[HSE12] trigonal SrCa₂O₃ in P3̄m1, no. 164: calculated smallest direct gap = 5.804 eV
[HISS] monoclinic Li₂HgSnTeSe₃ in Cm, no. 8: calculated smallest direct gap = 1.762 eV
[LC-ωPBE] Ra2ZrSnO6 in Fm-3m, +1% biaxial strain in the (001) plane: calculated smallest direct gap = 11.06 eV
[HSE06] tetragonal ordered Sn₀.₂₅Ge₀.₅Si₀.₂₅S₂ in P4̄, no. 81: calculated smallest direct gap = 3.605 eV
[HSE06] trigonal ScCuSSe in P3m1, no. 156, using the LuCuSSe cell parameters: calculated smallest direct gap = 2.365 eV
[HSE06] orthorhombic ordered Sc₀.₇₅In₀.₂₅N in Cmmm, no. 65: calculated smallest direct gap = 1.868 eV
[mTASK] orthorhombic ordered Hf₀.₅Zr₀.₅O₂ in Cmmm, no. 65, under an applied pressure of 9 GPa: calculated smallest direct gap = 5.421 eV
[M06-SX] orthorhombic Pb₃O₄ in Pbam, no. 55, (100) plane strained biaxially by +0.75%: calculated smallest direct gap = 2.855 eV
[HSEsol+SOC] cubic CsLuRuH₆ in F4̄3m, no. 216: calculated smallest direct gap = 2.958 eV
[HSE06] rocksalt SrO, (110) in-plane biaxial strain of +2.4%, no out-of-plane cell relaxation: calculated smallest direct gap = 4.893 eV; vs observed: unstrained SrO (NaCl structure, Fm-3m): smallest direct gap 5.79 eV (2 K, at X)
[PBE0] tetragonal K₂SCl₄ in I4/mmm, no. 139: calculated smallest direct gap = 4.436 eV, shear modulus (Hill average) = 6.58 GPa, Young's modulus (Hill average) = 16.68 GPa, elastic constant C11 = 25.07 GPa, elastic constant C12 = 5.50 GPa, elastic constant C13 = 6.03 GPa
[WC] 2H-ZnS: calculated smallest direct gap = 2.048 eV; vs observed: band gap 3.89 eV (2H)